Simulation summary

At the PET-MAD-S 1.6 (machine-learned potential) level, YScGa [Pnma, orthorhombic] shows a lowest optical phonon at the zone centre (negative if imaginary) of 98.88 cm⁻¹.